DFT results

At the r²SCAN+U shifted to the HSE06 gap level, rhombohedral NiBa₃O₄ (R3̄) shows a refractive index at long wavelengths of 1.96, an electronic permittivity of 3.85, a refractive index at 589 nm of 2.01, a birefringence at long wavelengths of 0.048, a birefringence at 589 nm of 0.060 and a Abbe number of 25.
At the r²SCAN level, monoclinic In₂Bi₅O₁₂ (C2/m) shows an elastic constant (C46) of -2.2 GPa.
At the r²SCAN+SOC level, orthorhombic RhMnV₆ (Amm2) shows an orbital moments (spins along b, Mn) of 0.009 μB and an orbital moments (spins along a, Mn) of 0.008 μB.
At the r²SCAN+rVV10 level, tetragonal UCs₂S₂Cl₂ (I4/mmm) shows a mean Bader basin volume (Cs) of 38.6 Å³, a mean Bader basin volume (U) of 19.5 Å³, a mean Bader basin volume (S) of 31.4 Å³ and a mean Bader basin volume (Cl) of 36.7 Å³.
According to r²SCAN+SOC, FeRh2Ir (I4/mmm) has an orbital moments (spins along a, Fe) of 0.081 μB, an orbital moments (spins along a, Rh) of 0.011 μB, an orbital moments (spins along a, Ir) of -0.025 μB, an orbital moments (spins along [0 1 0.11], Fe) of 0.080 μB, an orbital moments (spins along [0 1 0.11], Rh) of 0.018 μB and an orbital moments (spins along [0 1 0.11], Ir) of -0.014 μB.
According to HSE, tetragonal PrCrO₄ (praseodymium chromate(V)) (I4₁/amd) (remark: 4f levels left out) has a calculated band gap of 2.22 eV.
At the r²SCAN+rVV10 with HSE06 band edges level, an YAlO₃(001)/Bi₂Se₃O₁₀(100) stack (remark: this method missed its lab check) shows a valence offset (film less substrate) of 0.23 eV and a conduction offset (film less substrate) of 3.14 eV.
At the r²SCAN with HSE06 band edges level, V on Te's site in PbTeO3 (P41) (in the growth that favours it most) (remark: further charges may be stable) shows a formation energy with Fermi level at valence band top (charge +1) of -1.47 eV and a formation energy with Fermi level at valence band top (charge -1) of 5.38 eV.
According to r²SCAN, Ni5GaAl4 (P4/mmm) has a permittivity at 633 nm (ε1) of 1.6.
According to r²SCAN, the 193Ir Mössbauer spectrum of LaIrAs (P63/mmc) has a quadrupole splitting (Ir) of 4.46 mm/s, a field gradient Vzz (Ir) of 29.0 ×10²¹ V/m² and a field gradient's asymmetry (Ir) of 0.00.
At the r²SCAN level, orthorhombic InIr₂RhMg₂Y₃ (Amm2) shows a field gradient's asymmetry (Rh) of 0.13.
According to r²SCAN+rVV10, a MoN(112̄0)/trigonal GeO₂(101̄0) stack has an interface dipole of -1.12 eV.
According to r²SCAN, orthorhombic AgP₂O₆ (Cmcm) (temp. 300 K) has a frequency below which heat is carried (50%) of 103 cm-1 and a frequency below which heat is carried (90%) of 380 cm-1.
At the r²SCAN shifted to the HSE06 gap level, orthorhombic VBa₃O₆ (Cmc2₁) shows a direct absorption at 589 nm of 5.9 per μm.
According to r²SCAN, triclinic KF₅ (P1̄) has a mean electron mass of 3.90 m_e.
According to HSE, an As vacancy defect (Vac_As) in tetragonal ZnBeGe₂As₄ (I4̄) has a transition level above valence band (+1/0) of 0.20 eV, a transition level below conduction band (+1/0) of 1.11 eV, a transition level above valence band (0/-1) of 0.50 eV and a transition level below conduction band (0/-1) of 0.80 eV.
At the r²SCAN+rVV10 level, single-layer PtS₂ on a Bi(011̄2) electrode shows a spacing of 3.133 Å and a change of vacuum level on adding the sheet of 0.833 eV.
At the r²SCAN+rVV10 level, Pt(111) on SiO2(111) (α-cristobalite structure) shows a spacing of 2.91 Å.
At the r²SCAN+rVV10 level, orthorhombic Sc₂TeS₂ (Immm) shows a mean linear thermal expansion (1000 K) of 9.6 ppm/K and a mean linear thermal expansion (1300 K) of 9.6 ppm/K.
At the r²SCAN level, Al on Si's site next to C on O's site in α-quartz SiO2 (P3221) shows a binding energy (positive if they attract) (Al_Si(-1) + C_O(+2) → Al_Si–C_O(+1)) of 2.90 eV.
According to r²SCAN, BaDyFe2O5 (Pmma) has a Neel temperature without 4f moments of 359 K, a magnon bandwidth of 82 meV, a fastest magnon speed of 32 km/s and a slowest magnon speed of 9.3 km/s.
According to r²SCAN, monoclinic ULi₂K₂S₄ (C2/m) has a quadrupole coupling size (Li) of 0.036 MHz and a highest NQR line (Li) of 0.019 MHz.
According to HSE06+SOC, electron transport in orthorhombic Mg₂SnO₄ (magnesium orthostannate) (Pbam) has a Seebeck coefficient at 300 K (doping 1e+19 per cm³) of -167 μV/K.
At the r²SCAN with HSE06 band edges level, Ti on Nb's site in Li3NbO4 (I-43m) (in the growth that favours it most) shows a formation energy with Fermi level in mid gap of 0.00 eV.